SnAg2SrSe4 (I222), (010)-oriented surface by r2SCAN+rVV10 → specific surface energy 0.34 J/m^2
Nb2NiMg2O8 (C2/c) by r2SCAN+U → phonon mean free path at 50% cumulative lattice thermal conductivity at 300 K (BTE, r2SCAN+U) 34.5 nm, Γ_4ph/Γ_total of heat-carrying phonons at 300 K (r2SCAN+U, BTE) 6.0 %
CdCu2GeTe3S (Cm) by HSE06 → ΔHf -0.34 eV atom⁻¹
V5Se4 (C2/m) by r2SCAN → total magnetic moment per atom 0.00 μ_B/atom
Au3Zn (Cmce) by G₀W₀@r2SCAN → hot-electron lifetime at 2 eV (G0W0) 18.2 fs, G0W0 electron inelastic mean free path at 2 eV 20.1 nm, G0W0 electron inelastic mean free path at 5 eV 3.6 nm, hot-hole lifetime at 2 eV (G0W0) 24.1 fs, hole λ_inel (2 eV, G₀W₀) 15.0 nm
Ga3CuTi5 (P6_3/mcm) by PBEsol → average volume per atom 15.2 Å³ per atom
Zn2Co (I4_1/amd) by r2SCAN → density ρ 8.28 g/cm3, formation energy ΔEcp relative to the most competing phases 46 meV atom⁻¹, cohesive energy 2.58 eV atom⁻¹, DOS(EF) 0.42 per eV per atom
YGa3N4 (Cm) by r2SCAN → bulk modulus K 158 GPa
FeCuNa2O4 (P2/m) by Boltzmann equation in r2SCAN+U (remark: without scattering by spins) → κL,max/κL,min (r2SCAN+U, 300 K) 2.08, lattice thermal conductivity along the least conductive direction at 300 K (r2SCAN+U) 7.80 W/(m K), orientation-averaged phonon thermal conductivity at T = 300 K from r²SCAN+U Boltzmann transport calculations 13.08 W/(m K)
TaLa2LiO6 (P2_1/c) by Boltzmann equation in the hybrid HSE06 → relative coherence contribution to the lattice thermal conductivity at 300 K (BTE, HSE06) 30.00 %, ratio of maximum to minimum directional lattice thermal conductivity at 300 K from the Boltzmann transport equation with HSE06 1.31, HSE06 lattice thermal conductivity along the least conductive direction at 300 K 1.52 W/(m K), phonon ⟨Γ/ω⟩ at 300 K (HSE06, BTE) 6.50 %, average lattice thermal conductivity at 300 K from the Boltzmann transport equation (HSE06) 1.78 W/(m K)
Bi5O2S5 (C2/m) by r2SCAN, from the Fermi surface → mean intraband plasma frequency 1.76 eV
Sb8Te9 (R-3m) by r2SCAN+rVV10 → cutoff MFP giving half of the total lattice thermal conductivity at 300 K by the BTE with the r2SCAN meta-GGA 9.5 nm, proportion of heat-carrying phonon scattering due to four-phonon interactions in an r2SCAN BTE calculation at 300 K 11.2 %
LaMnSi (P4/nmm) by r2SCAN, for the best-conducting or the mean polarisation (remark: above a zero of ε1 at 0.40 eV that is too damped to count) → lowest plasmon energy (best-conducting or mean polarization) 14.04 eV
Cr3Cs2Te6 (C2/m) by Meep, on r2SCAN → extinction ratio of the wire grid at 365 nm 16.8 dB, wire grid polarizer transmission (365 nm) 70 %
SnAlCuS4 (Imma) by perturbation theory (r2SCAN) → high-frequency dielectric constant used as input to AMSET 8.1
AgGdTe2 (P-42_1m), gap: HSE06, wavelength: 589, thickness: 500 by r2SCAN with independent particles and HSE06's gap, where absorption reaches 1 per μm (remark: 0.34 eV above the gap) → E(α = 1 μm⁻¹) 1.89 eV
Cu2Ba4O7 (P2_1/c) by r2SCAN+U → ΔHf -2.14 eV atom⁻¹
Sr4Ba3O7 (R-3m) by HSE06 → calculated smallest direct gap 4.05 eV
MgMn5O8 (I-4m2) by r2SCAN+rVV10 → shear elastic modulus 53 GPa, Young's modulus of elasticity 141 GPa
P2-type sodium cobalt oxide, (10-12)-oriented surface, nonmagnetic calculation by r2SCAN+U → specific surface energy 1.60 J/m^2
MoIn6O12 (R-3) by r2SCAN+rVV10 → calculated smallest direct gap 2.79 eV
chalcopyrite BeSiAs2 (I-42d), temperature: 300 by Boltzmann equation in the hybrid HSE06 → average lattice thermal conductivity at 300 K from the Boltzmann transport equation (HSE06) 138.60 W/(m K), LTC in the most thermally resistive direction at 300 K from the phonon Boltzmann equation at the HSE06 level 137.73 W/(m K), ratio of maximum to minimum directional lattice thermal conductivity at 300 K from the Boltzmann transport equation with HSE06 1.02, phonon ⟨Γ/ω⟩ at 300 K (HSE06, BTE) 0.19 %, relative coherence contribution to the lattice thermal conductivity at 300 K (BTE, HSE06) 0.34 %
Sc4SiSe3 (I4/mmm), element: Si by r2SCAN, harmonic → single-axis r.m.s. atomic displacement √⟨u²⟩ of Si at T = 298 K (r2SCAN meta-GGA) 0.078 Å
AlNb4C2 (P6_3/mmc) by r2SCAN → density ρ 6.98 g/cm3, cohesive energy 6.97 eV atom⁻¹, DOS(EF) 0.253 per eV per atom
Y3P2Se (P-3m1) by r2SCAN → ρ(300 K) for 8 nm × 8 nm wire (r2SCAN, SOC-corrected where applicable) 38.5 micro-ohm cm, τ_Drude (300 K, r2SCAN, SOC-corrected where applicable) 21.6 fs, phonon contribution to the electrical resistivity at 77 K (Ziman formula) 1.96 micro-ohm cm, bare plasma frequency from the r2SCAN functional, after any correction for spin-orbit effects 3.77 eV, r2SCAN phonon-limited temperature coefficient of resistivity α at 300 K with any correction for spin-orbit coupling 0.381 % per K, ρ_max/ρ_min over directions (r2SCAN, SOC-corrected where applicable) 2.34
Ti2HfC (C2/m) by r2SCAN → root mean square Fermi velocity 2.01 10⁵ m/s
MgSb4Se7 (P-3m1) by r2SCAN → total magnetic moment per atom 0.00 μ_B/atom
Ga2SbAs (I-42d) by ensemble Monte Carlo (on r2SCAN's valleys corrected by HSE06) → relative decrease in electron velocity between the peak-velocity field and twice that field 29 %, maximum electron drift velocity 1.69 10⁷ cm/s, applied field needed to bring electrons to 90% of their highest drift velocity 1.0 kV/cm, electron mobility parallel to the electric field (Monte Carlo) 20000 cm2/V·s, threshold field Eth for peak electron velocity 1.5 kV/cm, average electron energy at 100 kV/cm 0.752 eV
Co4ZrB4 (P4_2/n) by r2SCAN → ΔHf -0.45 eV atom⁻¹
BeZnSe2 (I-42d), temperature: 900, bands: hse06, doping: 19 by Boltzmann transport at a constant relaxation time (r2SCAN's bands fitted to HSE06's, with spin-orbit coupling) → p-type Seebeck coefficient S (10¹⁹ cm⁻³, 900 K, CRTA) 465 μV K⁻¹, conductivity effective mass m*c for 10¹⁹ cm⁻³ p-type doping at 900 K 0.73 mₑ, hole Fermi-surface complexity factor (carrier density 10¹⁹ cm⁻³, T = 900 K) 2.2, power factor S²σ at optimal hole doping at 900 K for a relaxation time of 10 fs 50.5 μW/(cm K²), best-axis power factor S²σ at optimal hole doping at 900 K for a relaxation time of 10 fs 51.2 μW/(cm K²), best-to-worst-axis S²σ ratio at 900 K, at the hole concentration that maximizes the best-axis S²σ 1.0
SrCaPb (Pnma) by HSE06 → ΔHf -0.69 eV atom⁻¹
ZrMnPr2O6 (P2_1/c) by Boltzmann equation in r2SCAN+U → wave-like tunneling fraction of the lattice thermal conductivity at 300 K from the Boltzmann transport equation with r2SCAN+U 15.00 %, mean relative phonon linewidth at 300 K (r2SCAN+U) 3.5 %